Simulation summary

zero-bias MIM junction of FE Hf0.5Zr0.5O2(001) (Pca2_1) with Mo(110) on both sides, 8 cation planes thick, ordered alloy, bcc Mo strained to fit the film, abrupt single-domain model, polarization counted from cubic fluorite, with Ti in place of all the outermost cations at its top interface, polarized away from the top interface, at the interface that the polarization points away from | r2SCAN+rVV10 (remark: not checked against measurements) | areal density of contacts from the film's O to the electrode's Mo: 22.7 per nm² | shortest length of contacts from the film's O to the electrode's Mo: 2.03 Å | mean length of contacts from the film's O to the electrode's Mo: 2.16 Å | areal density of contacts from the film's Ti to the electrode's Mo: 20.2 per nm² | shortest length of contacts from the film's Ti to the electrode's Mo: 2.79 Å | mean length of contacts from the film's Ti to the electrode's Mo: 3.37 Å
shorted FeCAP made of (111)-oriented Pca21 ZrO2 and (0001)-oriented, molybdenum-terminated MoN electrodes, 6 cation planes thick, NiAs-type MoN strained to fit the film, abrupt single-domain model, polarization counted from cubic fluorite, at the interface that the polarization points toward | r2SCAN+rVV10 (remark: not checked against measurements; the film became distorted at an interface) | areal density of contacts from the film's O to the electrode's Mo: 17.5 per nm² | shortest length of contacts from the film's O to the electrode's Mo: 2.15 Å | mean length of contacts from the film's O to the electrode's Mo: 2.27 Å | areal density of contacts from the film's Zr to the electrode's Mo: 37.2 per nm² | shortest length of contacts from the film's Zr to the electrode's Mo: 2.79 Å | mean length of contacts from the film's Zr to the electrode's Mo: 3.37 Å
shorted MIM capacitor with Mo(110) electrodes and a tetragonal (P42/nmc) ZrO2(100) dielectric, 8 cation planes thick, clamped to the polar phase's lattice, pseudocubic indices, fourfold axis in the plane along the polar phase's long axis, bcc Mo strained to fit the film, abrupt single-domain model, at the narrower of its two interfaces | r2SCAN+rVV10 (remark: not checked against measurements) | areal density of contacts from the film's O to the electrode's Mo: 18.8 per nm² | shortest length of contacts from the film's O to the electrode's Mo: 2.09 Å | mean length of contacts from the film's O to the electrode's Mo: 2.20 Å | areal density of contacts from the film's Zr to the electrode's Mo: 27.5 per nm² | shortest length of contacts from the film's Zr to the electrode's Mo: 2.73 Å | mean length of contacts from the film's Zr to the electrode's Mo: 3.34 Å
shorted capacitor of polar (Pca21) Hf0.5Zr0.5O2 (001) on W(110) and under Mo(110), 8 cation planes thick, ordered alloy, bcc W and bcc Mo strained to fit the film, abrupt single-domain model, polarization counted from cubic fluorite, polarized toward the top interface, at the interface that the polarization points toward | r2SCAN+rVV10 (remark: not checked against measurements; the film reconstructed here) | areal density of contacts from the film's O to the electrode's Mo: 11.4 per nm² | shortest length of contacts from the film's O to the electrode's Mo: 2.11 Å | mean length of contacts from the film's O to the electrode's Mo: 2.17 Å | areal density of contacts from the film's Hf to the electrode's Mo: 13.9 per nm² | shortest length of contacts from the film's Hf to the electrode's Mo: 2.79 Å | mean length of contacts from the film's Hf to the electrode's Mo: 3.27 Å